First-principles data

[one-shot HSE06 on r2SCAN+rVV10 orbitals and geometries] m-ZrO2 (-111) slab in vacuum (P21/c, 2 cation layers), with 4 H2O taken up on each face per 44 Å² cell (remark: the same calculation in r2SCAN+rVV10 missed its lab check): surface energy (mean of both faces, relative to the crystal and free H2O at 0 K) = -0.3 J/m², ΔE_ads per H2O vs. the bare slab (exothermic if negative) = -0.906 eV
[PBEsol on r2SCAN+rVV10 geometries] m-HfO2 (110) slab in vacuum (P21/c, 8 cation layers), with 1 × (O replaced by NH) on each face per 38 Å² cell (remark: not checked against measurements): surface energy (mean of both faces, relative to the crystal and free NH3 and H2O at 0 K) = 2.0 J/m², formation energy relative to bulk monoclinic P21/c and gas-phase NH3 and H2O at 0 K = 584.3 meV per cation, surface functionalization energy per O replaced by NH (from the bare film, reactant NH3, byproduct H2O, negative if downhill) = 1.057 eV
[LDA on r2SCAN+rVV10 geometries] a free-standing (110) film of 6 cation layers cut from tetragonal (P42/nmc) Hf0.5Zr0.5O2, indexed on a 3.6 × 3.6 × 5.2 Å cell, Hf and Zr in alternate planes, with 2 HCl taken up on each face per 26 Å² cell (remark: not checked against measurements; it may have no barrier to the lower form; only metastable): surface energy (mean of both faces, relative to the crystal and free HCl at 0 K) = -0.3 J/m², formation energy relative to monoclinic P21/c bulk and gas-phase HCl at 0 K = 10.1 meV per cation, ΔE_ads per HCl vs. the bare slab (exothermic if negative) = -2.015 eV
[r2SCAN+rVV10] a free-standing (101) film of 5 cation layers cut from anatase (I41/amd) TiO2, bare (remark: not checked against measurements): surface energy (mean of both faces) = 0.9 J/m², unsigned vacuum potential jump ΔV_vac between opposite faces = 0.01 eV